First-principles data

| Crystal | Space group | System | Theory | Remark | ²⁷Al isotropic hyperfine coupling constant [MHz] | ²⁷Al dipolar hyperfine coupling b (A∥ = a_iso + 2b) [MHz] |
|---|---|---|---|---|---|---|
| wurtzite AlN | P6_3mc | vacancy-Ge pair (VAl–GeAl), charge 0, spin 1, about C1 symmetry, nucleus: Al with 4 N at 1.87 to 1.91 Å, 4.6 Å from the atom with the most spin | DD-PBE0 on HSE06 geometries | the isotropic part lacks core polarization | -13.9 | 0.52 |
| α-Al2O3 | R-3c | Ga-C pair (GaAl–CO), charge +3, spin 1/2, about C1 symmetry, nucleus: Al with 5 O at 1.76 to 2.08 Å and 1 C at 2.16 Å, 2.16 Å from the atom with the most spin | PBEsol on HSE06 geometries | the isotropic part lacks core polarization | 35.2 | 4.74 |